Hydridodimethylaluminium adsorbed on a full inhibitor layer of (dimethylamino)trimethylsilane (bound by SiMe3(NMe2) + H* → SiC3H9* + C2H7N; 0.7 per nm²) on methylated a-SiO$_{2}$ representing SiOCH, with surface densities of 2.8 nm⁻² for Si-CH$_{3}$ and 1.4 nm⁻² for OH (1.45 nm² periodic slab model) was studied in r²SCAN+rVV10 (remark: not checked against measurements; one patch of a glass that a learned potential made; the slab may have a lower form), where its adsorption energy of the intact molecule, negative when bound equals -0.89 eV.